Computed values

Crystal	Space group	System	Theory	Remark	Result
AgPtIr2W4	No. 25	+1% equibiaxial strain in (001)	PET-MAD-S 1.6 (machine-learned potential)	-	strain energy Es 4.745 meV atom⁻¹; average in-plane stress (σxx + σyy)/2 (tensile > 0) 4.872 GPa
PdAg2Te	Cmcm	-	MACE-MPA-0 (machine-learned potential)	-	mean atomic volume 21.0 A^3/atom
Ni2CoTiGe2	No. 99	-	HSE06	-	magnetic moment 0.56 μ_B/atom
ZrO2	Pca21	+3% shear strain between [010] and [100]	BLYP	doubtful	CBM effective mass 1.84 mₑ